harmonic transition-state theory on rev-vdW-DF2 predicts that the reaction Ru(Me-amd)(CO)* → Ru(CO)* + Me-amd* on Ru(10-15) precovered with 11.8 O per nm² (1.35 nm² cell, Me-amd: N,N'-dimethylacetamidinate) (remark: this method missed its lab check on clean surfaces' barriers; the saddle has no imaginary mode on a rigid slab; the search may have missed a lower arrangement of the layer; DFT didn't follow the whole path) has a log10(k_f/s⁻¹) at 200 °C of -3.7, a log10(k_f/s⁻¹) at 300 °C of -1.1 and a log10(k_f/s⁻¹) at 400 °C of 0.6. harmonic transition-state theory on r²SCAN+rVV10//rev-vdW-DF2 gives the elementary step CH2N* → CH2* + N* on the Al/Cu-terminated θ-CuAl2(101) surface (remark: the same calculation in rev-vdW-DF2 missed its lab check on barriers) a log10(k_f/s⁻¹) at 200 °C of -0.3, a log10(k_f/s⁻¹) at 300 °C of 2.2 and a log10(k_f/s⁻¹) at 400 °C of 3.9.